First-principles data

With r²SCAN+D3(BJ)+SOC, we obtain for ZnHg₂SeTe₂ (space group Imm2) (-2.4% uniaxial strain along [100]) an energy relative to the unstrained cell of 2.671 meV/atom and a uniaxial stress, positive in tension of -1.186 GPa.
Calculations on Zn₃BeS₄ (space group P4̄3m) (-0.8% uniaxial strain along [001]) with DFT (r2SCAN) yield an energy relative to the unstrained cell of 0.261 meV/atom and a uniaxial stress, positive in tension of -0.571 GPa.
Calculations on cinnabar-type HgSe (-1.5% biaxial strain in the (11-20) plane) with DFT (LDA) yield an energy relative to the unstrained cell of 2.709 meV/atom and a mean in-plane stress, positive in tension of -1.217 GPa.
Calculations on In3GaP3As (space group Amm2) (+2% biaxial strain in the (001) plane) with DFT (r2SCAN) yield an energy relative to the unstrained cell of 5.933 meV/atom and a mean in-plane stress, positive in tension of 1.862 GPa.
With OFR2, we obtain for ordered Mg₀.₂₅Hg₀.₇₅S (space group P3m1) (+4.5% shear strain between [1-100] and [0001]) an energy relative to the unstrained cell of 1.983 meV/atom and a shear stress of 0.568 GPa.
Calculations on B2NP (space group Pmn21) (+3.6% shear strain between [100] and [010]) with DFT (r2SCAN) yield an energy relative to the unstrained cell of 7.407 meV/atom and a shear stress of 7.598 GPa.
Calculations on SnHfO₄ (space group Cmmm) (-1.5% biaxial strain in the (100) plane) with DFT-PBEsol yield an energy relative to the unstrained cell of 9.860 meV/atom and a mean in-plane stress, positive in tension of -8.564 GPa.
With DFT-PBEsol, we obtain for AlGa₃PAs₃ (space group Pmm2) (-1.5% biaxial strain in the (001) plane) an energy relative to the unstrained cell of 3.802 meV/atom and a mean in-plane stress, positive in tension of -1.876 GPa.
Calculations on CdBaOPo (space group P6₃mc) (+1.5% biaxial strain in the (10-10) plane) with vdW-DF2 yield an energy relative to the unstrained cell of 2.392 meV/atom and a mean in-plane stress, positive in tension of 0.784 GPa.
With r²SCAN+D3(BJ)-ATM, we obtain for Fr2AgGaF6 (space group Fm-3m) (-0.75% biaxial strain in the (111) plane) an energy relative to the unstrained cell of 0.473 meV/atom and a mean in-plane stress, positive in tension of -0.573 GPa.
Calculations on ZnCaSrAs₂ (space group Cmc2₁) (+0.8% biaxial strain in the (100) plane) with DFT (r2SCAN) yield an energy relative to the unstrained cell of 0.897 meV/atom and a mean in-plane stress, positive in tension of 0.710 GPa.
Calculations on SnSi3 (space group Cmcm) (-1.5% biaxial strain in the (100) plane) with DFT (r2SCAN) (remark: doubtful) yield an energy relative to the unstrained cell of 4.563 meV/atom.
With SevenNet-l3i5 (machine-learned potential), we obtain for Heusler GaCo₂Ti (+3% biaxial strain in the (001) plane) an energy relative to the unstrained cell of 5.730 meV/atom and a mean in-plane stress, positive in tension of 3.001 GPa.
With Vashishta (force field), we obtain for orthorhombic tridymite (SiO2) (space group C2221) (-3% uniaxial strain along [001], other dimensions held) an energy relative to the unstrained cell of 1.918 meV/atom and a uniaxial stress, positive in tension of -1.494 GPa.
Calculations on HfCdCu₂Se₂Te₂ (space group Fmm2) (+1% biaxial strain in the (001) plane) with DFT-PBEsol yield an energy relative to the unstrained cell of 0.878 meV/atom and a mean in-plane stress, positive in tension of 0.536 GPa.
Calculations on litharge (PbO) (+1.6% uniaxial strain along [100], other dimensions held) with rVV10 yield an energy relative to the unstrained cell of 1.074 meV/atom and a uniaxial stress, positive in tension of 1.021 GPa.